First-principles data

compound & space group & system & functional & remark & result \\
\hline
Ag at the Σ5 (001) twist GB in bcc Mo & - & A = 0.99 nm² per solute & DFT (r2SCAN) & only its sign was checked against measurements & Rice-Wang change in cleavage work per impurity atom (negative when embrittling), impurity at its minimum-energy site on either cleaved surface -1.59 eV; ΔW$_{sep}$ per unit area with the solute on its preferred fracture surface, at the most stable site -0.26 J/m2 \\
orthorhombic YSi & Cmcm, no. 63 & vacancy-mediated Y self-diffusion jump, jump vector (0, 0, -1) in fractional coordinates, jump length 3.84 Å & r2SCAN + a wind-force scattering model & this method missed its lab check; its sign is often wrong in transition metals & electron-wind coefficient K = Z*$_{wind}$ ρ for current along the jump (negative for a push along the electron flow) -248 μΩ-cm \\
reactant complex of the gas-phase abstraction MoH2Cp2 + O → MoHCp2 + OH & - & spin triplet & ωB97X-D3(BJ) & - & entropy relative to the separated reactants at 298 K and 1 bar -100.6 J/(mol K); Mo–O bond length (additional bond between the reactants) 1.91 Å; bond order (Mayer) of the additional Mo···O bonding interaction between the reactants 1.17; Hirshfeld group charge Q of the atoms originating from the first reactant 0.34 e; sum of atomic spin populations over the first reactant 1.07 \\
solid Mo(C9H14Si)2 (C9H14Si has SMILES C[Si](C)(C)c1ccccc1) & - & molecular crystal, space group P212121, 4 formula units per primitive cell, hypothetical packing copied from the Cr analogue & r2SCAN-D4//rev-vdW-DF2 & the same calculation in rev-vdW-DF2 missed its lab check on differences between like compounds & electronic sublimation energy (no vibrational corrections) 114.1 kJ mol⁻¹; ΔH$_{subl}$ at 298 K (est., static energy less 2RT) 109.1 kJ mol⁻¹; dispersion component (D4) of the static energy of sublimation 80.9 kJ mol⁻¹ \\
Pd on N's site in free-standing monolayer h-BN & - & - & r2SCAN+rVV10 & such values missed their lab check & ε(+1/0) − E$_{v}$ 1.79 eV; (+1/0) transition level referenced to vacuum -4.25 eV; ε(0/-1) − E$_{v}$ 4.48 eV; (0/-1) transition level referenced to vacuum -1.57 eV \\
bare W(110) & - & tetrakis(ethylmethylamido)hafnium adsorbed on a full inhibitor layer of pyridine (bound by pyridine → C5H4N* + ½ H2; 4.7 per nm²), less one molecule per cell,, 1.48 nm² cell & transition-state theory on optB88-vdW//r2SCAN+rVV10 & not checked against measurements; with estimated vibrations & Arrhenius activation energy of molecular desorption at 250 °C 1.04 eV; log10 of the rate constant for non-dissociative desorption in s⁻¹ at 150 °C 8.1; log10 of the rate constant for non-dissociative desorption in s⁻¹ at 250 °C 10.5; log10 of the rate constant for non-dissociative desorption in s⁻¹ at 350 °C 12.0 \\
α-Zr & P63/mmc & r2SCAN structure & hybrid DFT (HSE06) & - & Sharvin conductance per unit area through the (0001) plane 0.533 ×10¹⁵ S/m²; Sharvin conductance per unit area through the (10$\bar{1}$0) plane 0.461 ×10¹⁵ S/m²; Sharvin conductance per unit area through the (11$\bar{2}$0) plane 0.472 ×10¹⁵ S/m²; Sharvin conductance per unit area through the (10$\bar{1}$1) plane 0.483 ×10¹⁵ S/m² \\
unpassivated silicon (100) in the p(2×2) tilted-dimer structure & - & In atom (in CH3In; bonded to C, and to 2 Si of the surface) of reacted InMe3 (split into CH3In (on Si) and 2 × CH3 (on Si)), coverage 0.85 × 10¹⁴ cm⁻² & HSE06 ΔSCF on r2SCAN+rVV10 geometries & not checked against measurements; other products may be lower & In 3d5/2 binding energy shift relative to In bonded to 3 C in gas-phase trimethylindium -1.01 eV \\
gas-phase reaction SbH2(OiPr) → SbH2(OH) + propene & - & - & transition-state theory on CCSD(T)//PBE0-D3(BJ) & not checked against measurements & log10 k$_{uni}$ (s⁻¹) in the high-pressure limit at 200 °C -14.3; log10 k$_{uni}$ (s⁻¹) in the high-pressure limit at 300 °C -9.4; log10 k$_{uni}$ (s⁻¹) in the high-pressure limit at 400 °C -5.9 \\
Cl⁺ fragment ion production via e⁻ + CClBrI$_{2}$ → CBrI$_{2}$ + Cl⁺ + 2e⁻ in the gas phase & - & - & r2SCAN-D4//ωB97X-D3(BJ) & - & thermochemical reaction threshold ΔE(0 K) 15.67 eV \\
Al(C$_{2}$H$_{5}$)$_{2}$(CH$_{3}$O) on Al-terminated Al$_{3}$Ta(110) & - & - & optB88-vdW//rev-vdW-DF2 & the same calculation in rev-vdW-DF2 missed its lab check; some starts fell apart, so it may be short-lived & E$_{ad}$ (negative = bound) -2.16 eV; formation energy w.r.t. Al(s) + CH$_{4}$(g) + H$_{2}$O(g) + H$_{2}$(g) 0.82 eV \\
amorphous InGaZnO4 with 6.9 OH per nm² & - & etch step HF(g) → F (on 1 Ga) + H (on 1 O) (HF splitting its H-F bond, starting over Ga and O), 1.16 nm² cell & rev-vdW-DF2//r2SCAN+rVV10 & not checked against measurements; one patch of a glass that a learned potential made; the surface is metastable, as it has a lower form & ΔE$_{ads}$ before reaction (negative if bound) -0.77 eV; reaction energy referenced to the separated reactants -0.76 eV \\
amorphous phase of In-Ga-Zn-O with 10:1:1 cation stoichiometry & - & Ga atom (bonded to 4 O; 3.61 Å from the defect) at an O vacancy holding one H (charge -1; as H on metal; the missing O was bonded to 3 In; nearest metals In at 2.1 Å, In at 2.1 Å, In at 3.1 Å, In at 3.6 Å and Ga at 3.7 Å) & LAK on r2SCAN geometries & such values missed their lab check; a learned potential made the glass; it may ionize in a larger cell; metals trap two of the electrons, and in HSE06 such forms are almost never as stable as charge +1; includes a lasting rearrangement of the glass & ⁷¹Ga quadrupole coupling constant (C_Q) -16.2 MHz \\
P substitution for Al at the coincidence-lattice interface between RhAl(110) and O-terminated α-quartz SiO$_{2}$(0001) & - & solute at an Al site, 0.8 Å from the interface plane, 1.25 nm² of interface per solute atom, matching 10:6 surface unit cells, rotated 0°, SiO$_{2}$ at 0.9% and -1.1% strain & DFT (r2SCAN) & not checked against measurements; an idealized interface, with no sites tried inside the SiO2; the partner has distorted & segregation energy relative to a substitutional site in bulk RhAl (negative = favorable segregation) -1.80 eV \\
aluminum (111) surface, bare before adsorption, with 3.6 × 10¹⁴ Cl atoms/cm² adsorbed & - & reaction HCl(g) → Cl(surface) + 1/2 H2(g), 0.83 nm² surface cell & rev-vdW-DF2//r2SCAN+rVV10 & r2SCAN+rVV10 missed its lab check; a rebuilt layer, which a real surface needn't reach & coverage-averaged reaction energy, 0 → this coverage -1.24 eV \\
180° domain wall on the (010) plane of Pca2_1 Hf$_{0.944}$Si$_{0.056}$O$_{2}$ & - & tetragonal component conserved, polar layers matched across the boundary, one sample of random alloy disorder on 216 sites & r2SCAN+rVV10 & - & a-axis length of the single-domain crystal 5.270 Å; lattice constant b (of a single domain) 4.989 Å; single-domain lattice parameter c 5.025 Å \\
aqueous Si–N bond cleavage by F⁻ at a Si(NH$_{2}$)-NH corner site of the Si$_{4}$(NH)$_{6}$ cage model of silicon nitride (other corners H-terminated) & - & 1 M etchant, 3 more waters treated explicitly, associative channel & PBE0-D3(BJ)/SMD//B3LYP-D4 & this method missed its lab check; in ωB97M-V/SMD it lies below a neighboring minimum, so is no barrier from that side & Gibbs free energy change from the isolated reactants to transition state 3 (silicon–nitrogen bond scission) at 25 °C 41.4 kJ mol⁻¹ \\
CCHCHC(C)CC* → CCHCHC(C)C* + C* on Ir(211) & - & - & rev-vdW-DF2 & not checked against measurements & energy change of the surface reaction, each species adsorbed on its own -0.23 eV \\
4H-SiC & P63mc & Mn on Si's site, 4H polytype, charge 0, spin 3/2, on the hexagonal site of Si, about C3v symmetry, nucleus: Si with 4 C at 1.87 to 1.89 Å, 3.12 Å from the atom with the most spin, mean of 3 alike & r2SCAN on HSE06 geometries & may be spin-contaminated & local spin population from Voronoi analysis 0.024 electrons \\
electron-impact cracking of ZrOBr$_{2}$ gas to ZrOBr⁺ + Br + 2e⁻ & - & - & r2SCAN-D4//ωB97X-D3(BJ) & not checked against measurements & thermochemical reaction threshold ΔE(0 K) 11.56 eV \\
amorphous HfO2 with 6.7 OH per nm² & - & methoxo(methyl)bis(methylcyclopentadienyl)hafnium adsorbed on a full inhibitor layer of butylphosphonic acid (bound by BuPO3H2 + OH* → PC4H10O3* + H2O; 3.3 per nm²), less one molecule per cell,, 1.19 nm² cell, gas at 10 Pa & transition-state theory on r2SCAN+rVV10 & not checked against measurements; one patch of a glass that a learned potential made; with estimated vibrations & log10(equilibrium coverage) of the molecularly adsorbed species at 250 °C, as a fraction of sites and with reactions neglected -3.6 \\
O-precovered Ru(0001) (0.25 ML, hcp sites, 2×2) & - & Ru atom (in C5H5Ru; bonded to 5 C, and to O and Ru of the surface) of the adsorbed product of the step RuCp2 → Ru(C5H5)* + C5H5*, coverage 0.99 × 10¹⁴ cm⁻² & RPBE ΔSCF on r2SCAN+rVV10 geometries & its lab check passed, but had no case like this; the product may have lower forms; less sure for a transition metal in a compound & Ru 3d5/2 binding energy (referenced to the Fermi level, calibrated to one measured line) 279.69 eV; XPS chemical shift of Ru 3d5/2 from the substrate component -0.30 eV \\
Σ = 3 [1$\bar{1}$0] (22$\bar{1}$)//(001) asymmetrical tilt boundary in NaCl-type HfN & - & - & RPBE & not checked against measurements; a lower structure may exist; the cut leaves faces that lie above the crystal's plain ones & work of separation per unit area 2.60 J/m2 \\
gas-phase dissociation InF3(py) → InF2(py) + F & - & py: pyridine & B2GP-PLYP-D3(BJ)//ωB97X-D3(BJ) & not checked against measurements & D_0 4.80 eV \\
the aqueous reaction H2O2 + Hf(OH)3(OHf(OH)3) → Hf(OH)3(OOH) + Hf(OH)4 & - & undissociated molecules at 1 mol/L in pure water, no explicit solvent & ωB97M-V/SMD//B3LYP-D4 & checked against only a few measurements & ΔG of reaction (25 °C) 2.9 kJ mol⁻¹; electronic reaction energy 17.8 kJ mol⁻¹ \\
orthorhombic IrSi & Pnma, no. 62 & migration of the C interstitial, along [001], the fastest diffusion direction & PBEsol + harmonic transition-state theory on rescaled r2SCAN geometries and vibrations & not checked against measurements & log₁₀ D (D in m²/s) at 100 °C -25.8; log₁₀ D (D in m²/s) at 400 °C -17.0; log₁₀ D (D in m²/s) at 800 °C -12.9; activation energy for diffusion from the Arrhenius slope at 400 °C 1.47 eV; base-10 logarithm of the Arrhenius prefactor for diffusion in m²/s at 400 °C -6.0 \\
first-formed intermediate en route to Si-N bond rupture when H$_{2}$SO$_{4}$ attacks Si(NH$_{2}$)$_{2}$(OH)-NHSiH$_{3}$ (a cluster representing silicon nitride) in water & - & 3 further explicit waters, etchant at 1 mol/L, its parts already together, associative path; at this point: adduct & B3LYP-D4/C-PCM & - & Si–N distance to the leaving group 1.709 Å \\
amorphous WO3 with 4.1 OH per nm² (a model of tungsten's native oxide) & - & inhibitor layer of aniline (bound by aniline + OH* → C6H6N* + H2O), 1.46 nm² cell & rev-vdW-DF2//r2SCAN+rVV10 & r2SCAN+rVV10 missed its lab check on layers' densities and losses; one patch of a glass that a learned potential made; this layer may not form & maximum coverage before sites run out or added molecules gain over 0.5 eV less than the first 2.7 molecules per nm² \\
tetragonal HfSiO$_{4}$ & I4$_{1}$/amd, no. 141 & Si-on-Hf antisite defect, most stable configuration of each charge state & hybrid DFT (HSE06) & the supercell may bias an open shell's anisotropy; not checked against measurements & ε(0/-1) − E$_{VBM}$ at ΔV/V = +1.5% (hydrostatic) 4.936 eV; ε(0/-1) − E$_{VBM}$ for the lowest-energy orientation under [100] uniaxial stress at -1% strain 5.331 eV; ε(0/-1) − E$_{VBM}$ for the lowest-energy orientation under [100] uniaxial stress at +1% strain 5.026 eV \\
α-cristobalite SiO$_{2}$(101) with 4.9 Q³ silanols/nm² & - & C atom (in C4H10Al; bonded to 2 H, C and Al; C-C 1.54 Å, C-Al 1.96 Å) of the adsorbed product of the step O-H* + AlEt3 → O-AlEt2* + C2H6, coverage 0.61 × 10¹⁴ cm⁻² & r2SCAN+rVV10 & the product may have lower forms & bond distance R(C–H) 1.10 Å; height above the topmost non-hydrogen atom of the adsorbate-free surface 2.1 Å \\
unsupported 8-cation-layer Hf$_{0.5}$Zr$_{0.5}$O$_{2}$ (011) slab cleaved from the monoclinic P21/c phase & - & ordered in alternate Hf and Zr planes, both in-plane lattice constants strained by -3%, zero adsorbate coverage & r2SCAN+rVV10 & not checked against measurements & effective coordination number CN_eff for cation plane 7, starting from the termination with the higher vacuum level 6.1; effective coordination number CN_eff for cation plane 8, starting from the termination with the higher vacuum level 5.0 \\
Cl⁺ fragment ion production via e⁻ + ClNO$_{2}$ → NO$_{2}$ + Cl⁺ + 2e⁻ in the gas phase & - & - & PBE0-D3(BJ)//ωB97X-D3(BJ) & not checked against measurements & thermochemical reaction threshold ΔE(0 K) 14.47 eV \\